bare (0001)-oriented slab of hexagonal La2O3, Cl atom (bonded to Si, and to La of the surface) of intact adsorbed SiMe3Cl, coverage 0.83 per nm²
functional: HSE06 ΔSCF on r²SCAN+rVV10 geometries
remark: its lab check passed, but had no case like this; at best metastable, as a reacted form is lower; a little less sure, as it converged slowly
Cl 2p3/2 binding energy (referenced to the vacuum level of the adsorbate-free surface, calibrated to one measured line): 204.79 eV

interstitial oxygen near the interface between amorphous HfO2 and the underlying amorphous SiO2, 5.3 Å into the amorphous HfO2 from interface 1, bonded to 2 O at charge +2, bonded to 3 Hf at charge -2
functional: HSE06 hybrid DFT
remark: one site in one model; the defect moves or rebonds away from this site; not converged with the cell's size; this method missed its lab check
spacing of the (q/q−1) and (q+1/q) charge transition levels, U_eff = ε(q/q−1) − ε(q+1/q), at q = +1: -0.51 eV
spacing of the (q/q−1) and (q+1/q) charge transition levels, U_eff = ε(q/q−1) − ε(q+1/q), at q = 0: 1.39 eV
spacing of the (q/q−1) and (q+1/q) charge transition levels, U_eff = ε(q/q−1) − ε(q+1/q), at q = -1: -1.05 eV

a-Si:H with 10 at.% H (H12Si108 model), reaction Si-Si + CH3OH → Si-OCH3 + H-Si of one molecule with one Si-Si bond, mean over 3 typical bonds
functional: r²SCAN on r²SCAN+rVV10 geometries
remark: barely checked against measurements; a learned potential made the glass; some cells of the glass have a lower form; probably about 0.2 eV too low, to judge by coupled cluster on molecules; many such bonds gave no path; at some sites the attacked bond doesn't fully break; at some sites a higher saddle may lie on the way
transition state energy ETS (referenced to the free gas and pristine glass): 3.22 eV

bare rutile TiO2(110), ordered monolayer of the phosphonic acid C12H11O3P (R-PO(OH)2 → RPO3H* + H*, R = biphenyl-4-yl, H* on a surface anion), 3.49 molecules per nm², 2 per cell
functional: r²SCAN+rVV10 on rev-vdW-DF2 geometries
remark: not checked against measurements; sensitive to the slab's thickness; protons moved, so the layer isn't quite the equation's product
monolayer formation energy per molecule from the uncoated substrate and the vapor (negative values favorable): -3.27 eV

zinc blende ZnSe (F-43m), sodium interstitial defect, in the lowest form on its migration path
functional: HSE06 hybrid DFT
remark: not checked against measurements
elastic dipole P at charge +1, Fermi level at the valence band maximum, with Pij = P δij (positive for expansion of the host): 6.6 eV

m-zirconium oxide, scandium dopant on a zirconium site, net spin 1 μB at charge 0 and 0 μB at charge -1
functional: HSE06 hybrid DFT
remark: the same atoms are lower as another defect; the carrier changes its orbital on the way; the host also self-traps holes; from an extrapolated curve; such barriers missed their lab check, and real ones can be far lower
classical barrier to hole trapping by the defect in charge state -1, from configuration-coordinate curves: 0.05 eV
Marcus barrier for hole capture in charge state -1: 0.07 eV

amorphous indium zinc oxide with an atomic In:Zn ratio of 2:1, Zn atom (bonded to 5 O; 3.08 Å from the defect) at an O vacancy holding one H (charge -1; as H on metal; the missing O was bonded to 4 In; nearest metals In at 2.0 Å, In at 2.2 Å, In at 2.3 Å, In at 2.6 Å and Zn at 3.5 Å)
functional: r2SCAN meta-GGA
remark: such values missed their lab check; a learned potential made the glass; it may ionize in a larger cell; metals trap two of the electrons, and in HSE06 such forms are almost never as stable as charge +1
⁶⁷Zn quadrupolar coupling constant C_Q: 22.8 MHz
EFG asymmetry parameter η: 0.24

hydroxylated monoclinic HfO2(001), with 7.6 bridging OH per nm², band of the Mo-Cl stretch of Cl bonded to Mo (one mode per cell) at the reacting site before the step O-H* + O-MoO2Cl* → (O)2MoO2* + HCl (earlier: MoO2Cl2 binds at O-H and loses Cl as HCl), 1.1 nm² cell
functional: r²SCAN+rVV10
remark: not checked against measurements; less sure, as it couples to atoms that were held
out-of-plane IR intensity per cell: 6.6 km/mol